First-principles data

Formula; Space group; Case; Functional; Frequency ω at which the normalized cumulative κ_L of 100 nm grains reaches 50% [cm-1]; Frequency ω at which the normalized cumulative κ_L of 100 nm grains reaches 90% [cm-1]
NaIO2F2; No. 63; 300 K; DFT (r2SCAN); 52; 273
BaSrMgTeO6; No. 216; 300 K; DFT (r2SCAN); 100; 329
thallium copper zirconium selenide (TlCuZrSe3); No. 63; 300 K; DFT (r2SCAN); 74; 158
tribarium tungstate (Ba3WO6); No. 148; 600 K; DFT (r2SCAN); 39; 130
La2NSeF; No. 12; 600 K; DFT (r2SCAN); 56; 272
WMoTe3Se; No. 156; 600 K; r2SCAN+rVV10; 63; 103
BiGaO3; R3c; at 300 K; DFT (r2SCAN); 56; 247
MgScCrS4; Imma; at 600 K; DFT (r2SCAN); 71; 197
Sr3Fe2O4Cl2; No. 139; 600 K; r2SCAN+U; 98; 383
KHoP4O12; No. 15; 600 K; DFT (r2SCAN); 72; 805
Sr2GaGeN; No. 11; 600 K; DFT (r2SCAN); 60; 114
MgFeGaO4; Imma; at 300 K; r2SCAN+U; 101; 267